Calculated properties

polar-oriented GaN with Si3N4 overlayers, N dangling bond (backed by two Si) (charge +1; 3.6 Å into the amorphous Si3N4 from the interface at the Ga face (0001) of GaN; nearest its centre are N at 0.0 Å, N at 1.6 Å and Si at 1.7 Å) in a stack by PBEsol on HSE06 geometries (remark: atoms' shifts narrowly missed their lab check; one small model of the interface) → initial-state N 1s binding-energy shift caused by the defect (one atom 2.9 Å from the defect's centre, the lower in value of 2 sorts there) 0.16 eV, initial-state N 1s binding-energy shift caused by the defect (one atom 2.9 Å from the defect's centre, the higher in value of 2 sorts there) 0.48 eV, initial-state Si 2p binding-energy shift caused by the defect (one atom 3.0 Å from the defect's centre) 0.77 eV, initial-state N 1s binding-energy shift caused by the defect (one atom 3.0 Å from the defect's centre, the 3rd highest in value of 3 sorts there) 0.33 eV, initial-state N 1s binding-energy shift caused by the defect (one atom 3.0 Å from the defect's centre, the 2nd highest in value of 3 sorts there) 0.45 eV, initial-state N 1s binding-energy shift caused by the defect (one atom 3.0 Å from the defect's centre, the highest in value of 3 sorts there) 0.68 eV
association complex formed by Hf(CH3)2I2 and Al(CH3)3 in the gas phase before they exchange ligands to yield Hf(CH3)3I and Al(CH3)2I, singlet state by ωB97X-D3(BJ) → Al-I distance (bond that the reaction forms) 4.58 Å, Al-I Mayer bond order (bond that the reaction forms) 0.00
amorphous Ga-Zn oxide (Ga:Zn = 1:5), H atom (neighbours Ga at 1.64 Å (which has 3 O), Zn at 1.74 Å (3 O); nearest O at 2.60 and 2.80 Å) at an O vacancy holding two H (charge 0; as two H on metals; the missing O was bonded to 1 Ga and 3 Zn; nearest metals Ga at 1.6 Å, Zn at 2.1 Å, Zn at 2.2 Å, Zn at 3.0 Å and Zn at 3.5 Å) by HSE06 on r²SCAN geometries (remark: such values missed their lab check, which had only other elements; a learned potential made the glass; includes a lasting rearrangement of the glass) → quadrupole coupling C_Q of ²H 0.064 MHz, field-gradient asymmetry η 0.46
short-circuited Mo(110)/Hf0.5Zr0.5O2(001)/Mo(110) capacitor with a polar Pca2_1 film, N = 8 cation planes, ordered solid solution, bcc Mo coherently strained to the film, abrupt single-domain slab, P measured from cubic Fm-3m fluorite, one monolayer of Pt in place of the top electrode's first plane, polarized away from the top interface by LDA on r²SCAN+rVV10 geometries (remark: the same calculation in HSE06 missed its lab check; an electrode reconstructed) → electron barrier (interface that the polarization points away from) 1.88 eV, electron barrier (interface that the polarization points toward) 1.19 eV, hole barrier (interface that the polarization points away from) 2.07 eV, hole barrier (interface that the polarization points toward) 2.76 eV
amorphous ternary oxide containing indium and zinc in a mole ratio of 5 to 1, O atom (bonded to 2 In and 2 Zn; 3.44 Å from the defect) at an O vacancy holding one H (charge +1; as H on metal; the missing O was bonded to 2 In and 1 Zn; nearest metals Zn at 1.9 Å, In at 2.2 Å, In at 2.5 Å, Zn at 3.2 Å and In at 3.2 Å) by HSE06 on r²SCAN geometries (remark: such values missed their lab check; a learned potential made the glass) → quadrupole coupling C_Q of ¹⁷O 3.48 MHz
a-HfO2 with 6.7 OH/nm², etch step *Hf + *OH + HCl(g) → *Hf-Cl + H2O(g) (HCl turning OH into H2O), 1.19 nm² surface cell by r²SCAN+rVV10 (remark: not checked against measurements; a better way to the gas may need less; one patch of a glass that a learned potential made) → desorption energy of the gaseous product 1.22 eV
orthorhombic-phase (100) Hf0.5Zr0.5O2 on top of a-SiO2, O atom (bonded to 1 Si at 1.59 Å and 1 Hf at 2.03 Å with an angle of 100°; 4.5 Å from the defect's centre; 0.8 Å into the amorphous SiO2 from the interface) at an O vacancy (charge 0; 0.4 Å into the orthorhombic Hf0.5Zr0.5O2 from the interface) in a stack by PBEsol ΔSCF on HSE06 geometries (remark: atoms' shifts narrowly missed their lab check; one small model of the interface; the alloy is an ordered stand-in) → core-level O 1s binding-energy shift (relative to the same atom without the defect) -0.02 eV, initial-state part of the O 1s shift (relative to the same atom without the defect) -0.02 eV, final-state (screening) part of the O 1s shift (relative to the same atom without the defect) 0.00 eV
BN (space group F-43m), vacancy of B next to interstitial H, charge 0, spin 1, about C3v symmetry, nucleus: N with 4 B at 1.56 to 1.58 Å, 2.45 Å from the atom with the most spin, mean of 3 alike by r²SCAN on HSE06 geometries (remark: in a test radical the isotropic part was over 25% off the all-electron value) → isotropic ¹⁴N hyperfine coupling a 3.05 MHz, axial ¹⁴N hyperfine coupling b (A∥ = a + 2b) 1.19 MHz
α-germanium, point defect B_i, defects of charge -1 at 1 × 10²⁰ cm⁻³, no scattering by free electrons or holes by r²SCAN + T-matrix and Boltzmann transport (remark: this method missed its lab check on dopants that give free carriers; rough, as its electronic state depends on the k-points) → lattice thermal conductivity at 300 K (with only the defect's force-constant change, as if it had no mass) 28.2 W/(m K)
initially clean W(110) after adsorption of 3.5 I atoms per nm², 0.85 nm² surface cell by RPBE//r²SCAN+rVV10 (remark: r2SCAN+rVV10 missed its lab check on level shifts) → work function 3.88 eV, change in work function from the unmodified surface -0.76 eV
(110) face of silicon with one hydrogen atom bonded to each outermost atom, recoil ejection of H from the surface, kicked atom H, the highest in the slab, with 1 H-Si bond to the surface, launched at 50° to the outward surface normal, azimuth random among open directions, cell area 1.25 nm², 0 K by RPBE on r²SCAN geometries (remark: the same calculation in r2SCAN missed its lab check on differences between elements' cohesive energies) → frozen-atom removal energy (to take neutral H far away with every atom frozen) 3.33 eV
carbon (space group Fd-3m), point defect Na_C, charge -1, spin 1, about C2v symmetry, nucleus: C with 3 C at 1.47 Å and 1 Na at 1.93 Å, 3.09 Å from the atom with the most spin, mean of 2 alike by DD-PBE0 on HSE06 geometries → isotropic ¹³C hyperfine coupling a 11.9 MHz, axial ¹³C hyperfine coupling b (A∥ = a + 2b) 8.14 MHz, net spin on the atom (in its Voronoi cell) 0.131 electrons
α-cristobalite SiO2(101) with 4.9 single Si-OH groups per nm², reaction O-Co(C5H5)* + H2S → O-Co(SH)* + CpH (co-reactant's ligand exchange; following O-H* + CoCp2 → O-Co(C5H5)* + CpH; the grafted Co is bonded to one O and one OH of the surface), 1.63 nm² surface cell by ωB97M-V//r²SCAN+rVV10 (remark: not checked against measurements; its electronic state is in doubt; the reference surface isn't in its lowest form) → adsorption energy before reaction (negative if bound) -0.77 eV, reaction energy (from the separated reactants to the separated products) -0.01 eV, reaction energy (from the separated reactants to the separated products, at the best site found) -0.13 eV, reaction energy (from the separated reactants to the adsorbed products, before desorption) -0.31 eV
proton bound to O at the head-to-tail 90° domain wall on (011) in polar orthorhombic (Pca21) Hf0.5Zr0.5O2, a twin that exchanges b and c, by the operation (a,c,b), cations ordered in planes that alternate along a, charge +1, defect at (0.25, 0.75, 0.75) of the non-polar parent's cell, 3-fold O site, one defect per 75 Å² of wall by LDA on r²SCAN+rVV10 geometries (remark: not checked against measurements; the periodic cell distorts the wall's potential step; uncorrected for its images' field, which can attract the wall) → size of its energy difference between the two domains 0.000 eV
lone Sn adatom on stepped Ag(111) at the B step (triangular microfacet) by transition-state theory on r²SCAN+rVV10 (remark: this method missed its lab check on barriers; the adatom is metastable, as it's lower once it enters or rearranges the surface) → rate per path of hopping along the step's foot (25 °C) 2.5e+06 s⁻¹, rate per path of hopping along the step's foot (100 °C) 3.6e+07 s⁻¹, rate per path of hopping along the step's foot (250 °C) 7.8e+08 s⁻¹, rate per path of hopping along the step's foot (400 °C) 4.3e+09 s⁻¹
4H-SiC (space group P63mc), Mg on Si's site next to Ti on Si's site, on the quasi-cubic site of Si and the quasi-cubic site of Si, net spin 1 μB at charge -1 and 0 μB at charge -2 by HSE06 hybrid DFT (remark: such values missed their lab check) → emission width at 0 K (electron capture at charge -1) 0.43 eV, emission width at 0 K (hole capture at charge -2) 0.34 eV
monoclinic gallia, point defect Ir_Ga, charge +2, spin 1, on the Ga site with 6 O at a mean 2.00 Å, about Cs symmetry, nucleus: O with 1 Ir at 1.93 Å and 3 Ga at 1.94 to 2.22 Å, 1.93 Å from the atom with the most spin by r²SCAN on HSE06 geometries → quadrupole coupling eQVzz/h of ¹⁷O -3.80 MHz, net spin on the atom (in its Voronoi cell) 0.112 electrons
reaction AlH2(Cp)* → AlH2* + (Cp)* on Al/Cu-terminated η2-CuAl(001) (axes b < c < a) by RPBE//rev-vdW-DF2 (remark: this method puts whole depositions too far uphill) → reaction energy (each species adsorbed separately) 0.12 eV
pristine tetragonal SrTiO3(001) with TiO2 termination, etch step *TiF3 + HF(g) → *TiF3-F + H (on 1 O), where F is shared with Ti, Sr and Sr (HF splitting its H-F bond; once the site has reacted with 3 HF), 1.21 nm² surface cell by RPBE//r²SCAN+rVV10 (remark: not checked against measurements) → activation barrier (from an intermediate) 0.49 eV, transition-state energy (relative to the separated reactants) -0.11 eV
B4 AlN with 2.08% As occupancy of the anion site, zero stress, Al48N47As supercell, lowest-energy unconstrained polarization switching path found for 48 formula units by r²SCAN+rVV10 (remark: not checked against measurements) → switching barrier 88.3 meV per formula unit
YAl3N4 (space group Cm), Be on Al's site, an ordered alloy, on the 2a site with 4 N neighbours at a mean 1.92 Å by r2SCAN meta-GGA (remark: this charge state isn't settled) → distance from the Be atom to its nearest neighbour, N (charge -1) 1.65 Å, displacement of the Be atom from the lattice site (charge -1) 1.09 Å
aqueous NH2O⁻ cleavage of edge-site SiH-H (Si-H bond) on a 10-atom Si cage with H capping as on a (100) face, a cluster model of silicon, 3 extra explicit H2O, [etchant] = 1 M, associative pathway by ωB97M-V/C-PCM//B3LYP-D4 (remark: this method missed its lab check; in ωB97M-V/SMD it lies below a neighboring minimum, so is no barrier from that side) → Gibbs energy of the first transition state relative to the separated reactants (Si-O forms, 25 °C) 24.5 kJ/mol
*SiHF2 → *SiF2 + *H over Rh(100) by RPBE//rev-vdW-DF2 (remark: no saddle was found on the path) → energy of the proposed path's top above the adsorbed reactant 0.00 eV
Ti substituting for Mo in an isolated 2H-MoS2 monolayer biaxially compressed by 2% by r²SCAN+rVV10 (remark: such values missed their lab check) → transition level above valence band (-1/-2) 1.66 eV, transition level below conduction band (-1/-2) 0.37 eV, transition level relative to the vacuum level (-1/-2) -4.45 eV
clean Ir(111) surface, C atom (bonded to 3 H and N; C-N 1.44 Å) of intact adsorbed Al(NMe2)3, areal coverage of 0.98 per square nanometer by PBEsol ΔSCF on r²SCAN+rVV10 geometries (remark: not checked against measurements) → core-level C 1s binding-energy shift (relative to C bonded to 3 H and N in gaseous Al(NMe2)3, after adding the adsorbate-free surface's work function) -0.74 eV
H_O (one H on an O site) in amorphous In-Sn-Zn oxide with In:Sn:Zn = 1:1:1, per-site values, averaged by HSE06 (relaxed in HSE06) (remark: a learned potential made the glass; not checked against measurements; in r2SCAN it would probably ionise first at some sites) → lowest single-hop barrier (charge +1, from H on metal to a hydroxyl) 1.20 eV, lowest single-hop barrier (charge +1, H moves among the metals) 2.03 eV
a-Si3N4 with 4.3 NH2 sites/nm² and 4.3 NH sites/nm², band of the symmetric C-H stretch of CH3 bonded to N (mixed with the C-H stretch of CH3 bonded to N; the lower in wavenumber of 2 such; 4 modes per cell) at the reacting site after the step N-H* + Hf(NMe2)4 → N-Hf(NMe2)3* + HNMe2, cell area 1.2 nm² by rev-vdW-DF2 (remark: not checked against measurements; one small patch, and a learned potential made the glass; the product may have lower forms) → infrared intensity (per cell, field normal to the surface) 150 km/mol
gaseous MoCp(OH)2, name: (cyclopentadienyl)dihydroxomolybdenum by G0W0@ωB97X-D3(BJ)//ωB97X-D3(BJ) (remark: not checked against measurements; a ground state's spin is unsure) → binding energy of occupied level 1 (counted from the highest, with levels of like energy grouped) 6.3 eV, binding energy of occupied level 2 (counted from the highest, with levels of like energy grouped) 6.7 eV, binding energy of occupied level 3 (counted from the highest, with levels of like energy grouped) 6.8 eV, binding energy of occupied level 4 (counted from the highest, with levels of like energy grouped) 9.5 eV, binding energy of occupied level 5 (counted from the highest, with levels of like energy grouped) 9.8 eV, binding energy of occupied level 6 (counted from the highest, with levels of like energy grouped) 10.9 eV
sphalerite (zinc(II) sulfide), point defect Ru_i by r2SCAN meta-GGA (remark: the spin is unsure; a lower state may be missing) → local moment on the Ru atom (charge 0, in its PAW sphere) 1.69 μB, local moment on the Ru atom (charge -1, in its PAW sphere) 0.80 μB
freestanding (111)-oriented HfO2 thin film 6 cation layers thick, cut from the ferroelectric orthorhombic Pca2_1 phase, c-polarized, +P face with 1 extra OH⁻ and −P face with 1 extra H⁺, doped 2 Al for Hf with 1 O vacancy per 45 Å² cell, dopants at the +P surface by one-shot HSE06 on r²SCAN+rVV10 orbitals and geometries (remark: not checked against measurements; includes a lasting rearrangement of the host; sensitive to the arrangement of H; the k-mesh can miss a band edge) → ionisation energy (polarization's positive face) 7.72 eV, ionisation energy (polarization's negative face) 6.88 eV, electron affinity (polarization's positive face) 1.91 eV, electron affinity (polarization's negative face) 1.07 eV, calculated band gap (counting any surface states) 5.81 eV
amorphous ternary oxide containing gallium and zinc in a mole ratio of 1 to 1, Zn atom (bonded to 4 O; 2.95 Å from the defect) at an O vacancy (charge 0; the missing O was bonded to 2 Ga and 1 Zn; nearest metals Ga at 1.6 Å, Zn at 1.7 Å, Ga at 2.8 Å, Zn at 3.0 Å and Ga at 3.2 Å) by LAK on r²SCAN geometries (remark: such values missed their lab check; a learned potential made the glass) → quadrupole coupling C_Q of ⁶⁷Zn 14.5 MHz
hafnium zirconate (space group Pc), point defect S_O, at an O site coordinated by 2 Hf and 2 Zr (mean distance 2.19 Å), magnetic moment 1 μB in charge state +5 and 0 μB in charge state +4, metastable configuration in charge state +5 by r2SCAN meta-GGA (remark: it has rearranged away from the named sites; one charge is never the lowest (negative U); an unsure charge correction; one charge would lose its carrier to a band; a lower structure may be missing; the host also self-traps holes; such barriers missed their lab check, and real ones can be far lower) → classical capture barrier from the configuration-coordinate curves (hole capture at charge +4) 0.50 eV